- RuBiO3F2 [C2/c]: hybrid DFT (HSE06) calculated E_g 1.2 eV